{"compound": "Y4PtSe2S", "space_group": "P2/m, monoclinic", "system": "Hf_Y defect (next to 2 Pt, 1 S and 3 Se), on 1 of 16 sublattice sites", "method": "mBEEF", "D(E) averaged from about 0.4 eV below to about 0.4 eV above EF [states/eV per atom]": 0.520}
{"compound": "VNi2Te3", "space_group": "P21/m", "method": "BEEF-vdW", "D(E) averaged from about 0.4 eV below to about 0.4 eV above EF [states/eV per atom]": 0.704}
{"compound": "ZrTi4Ir", "space_group": "C2/m, monoclinic", "method": "SG4", "D(E) averaged from about 0.2 eV below to about 0.2 eV above EF [states/eV per atom]": 1.145}
{"compound": "Ga2SbS4(100) slab", "space_group": "I4/m, tetragonal", "system": "slab thickness = 14.4 Å", "method": "rev-vdW-DF2", "remark": "doubtful: it includes the strain energy of another functional's geometry", "E_surf [J/m2]": 0.33}
{"compound": "BaGa4O7", "space_group": "Pmn21, orthorhombic", "system": "Al_Ga defect (site 1 of 2), on 1 of 16 sublattice sites", "method": "r2SCAN", "remark": "doubtful: the cell isn't fully relaxed", "substitution energy [eV]": -3.03}
{"compound": "ReSeTe", "system": "neutral Te-on-Se antisite (site 2 of 2) in a sheet, 36-atom cell, from the pure elements", "method": "PBEsol", "ΔEf [eV]": 0.51}
{"compound": "Pd4As", "space_group": "P-421c", "method": "PBEsol", "lowest Γ-point phonon frequency excluding acoustic modes (imaginary reported as negative) [cm-1]": 63.50}
{"compound": "Ca2Ni4ZnP3", "space_group": "C222, orthorhombic", "system": "Se_P defect (5-fold site), on 1 of 9 sublattice sites", "method": "HSE12s", "D(E) averaged from about 0.4 eV below to about 0.4 eV above EF [states/eV per atom]": 0.301}